compound, symmetry, method, volume [Å³/atom]
B8O9S3, P1, DFT-PBE, 33.2
CaMnCoSi2, P4/nmm, DFT-r2SCAN, 15.9